tetragonal Cd2TeSe [P4/mmm], m/n superlattice, m = 1, n = 1 / PW91 (remark: doubtful) / N(E) within ~0.4 eV of EF: 0.276 states/eV per atom
tetragonal BaSrCuO2Te [P4mm], m/n superlattice, m = 1, n = 1 / PBE+U / N(E) within ~0.4 eV of EF: 0.286 states/eV per atom
Ag [Fm-3m] / WC (remark: doubtful) / N(E) within ~0.4 eV of EF: 0.261 states/eV per atom
trigonal Pt4S3Se4Te [P3m1] / DFT-LDA / N(E) within ~0.4 eV of EF: 0.531 states/eV per atom
orthorhombic HfTiSi2 [Pmc21], m/n superlattice, m = 3, n = 3 / r2SCAN meta-GGA / N(E) within ~0.4 eV of EF: 0.323 states/eV per atom
hexagonal CdB [P63/mmc] / r2SCAN meta-GGA (remark: doubtful) / N(E) within ~0.4 eV of EF: 0.262 states/eV per atom
orthorhombic ZrTiSi2 [Pmn21] / AM05 / N(E) within ~0.4 eV of EF: 0.381 states/eV per atom
hexagonal ZrWN2 [P-6m2] / revPBE / N(E) within ~0.4 eV of EF: 0.184 states/eV per atom
hexagonal LaGe2 [P6/mmm] / DFT (PBE) / N(E) within ~0.4 eV of EF: 0.611 states/eV per atom
La2PbSn5 [Pmmm] / DFT (PBE) (remark: doubtful) / N(E) within ~0.4 eV of EF: 0.576 states/eV per atom
Mg2Co2N [P4/mmm] / DFT (PBE) (remark: not the ground state) / N(E) within ~0.4 eV of EF: 0.705 states/eV per atom / spin polarization near the Fermi level: -30.83 % / highest spin magnetic moment among all atomic sites: 1.508 Bohr magnetons
tetragonal TiGaAl2As4 [P-4m2] / DFT (PBE) (remark: doubtful) / N(E) within ~0.4 eV of EF: 0.398 states/eV per atom / spin polarization near the Fermi level: 79.58 %
orthorhombic MnPtSe2 [Pmma] / DFT (PBEsol) / N(E) within ~0.4 eV of EF: 0.633 states/eV per atom / spin polarization near the Fermi level: -15.49 % / highest spin magnetic moment among all atomic sites: 3.173 Bohr magnetons
PdPtGeSi [Pm], 2 + 2 superlattice / DFT-LDA / N(E) within ~0.4 eV of EF: 0.271 states/eV per atom
HfNbVTiSi8 [Amm2], 2 + 2 superlattice / DFT-LDA / N(E) within ~0.4 eV of EF: 0.462 states/eV per atom
hexagonal Sb [P6/mmm] / PW91 / N(E) within ~0.4 eV of EF: 0.561 states/eV per atom